First-principles data

The Lu_Hf-S_O complex in m-HfO2 (charge +1, on the O site with 3 Hf at 2.04 to 2.14 Å) was studied in r2SCAN (remark: such values missed their lab check), where its initial-state O 1s BE shift vs. pristine bulk (one atom, 4.6 Å from defect center) equals 0.31 eV, its initial-state O 1s BE shift vs. pristine bulk (one atom, 4.7 Å from defect center) equals 0.51 eV and its initial-state O 1s BE shift vs. pristine bulk (one atom, 5.5 Å from defect center) equals 0.33 eV. Within r2SCAN, Al on Y's site next to a vacancy of O in cubic Y2O3 in Ia-3 (charge -2, on the Y site with 6 O at 2.25 to 2.33 Å) (remark: such values missed their lab check) is found to have an initial-state chemical shift of the O 1s binding energy with respect to the defect-free host, averaged over 2 atoms located 3.7 Å from the center of the defect of -0.35 eV, an initial-state O 1s BE shift vs. pristine bulk (one atom, 4.7 Å from defect center) of -0.54 eV and an initial-state O 1s BE shift vs. pristine bulk (one atom, 5.7 Å from defect center) of -0.60 eV.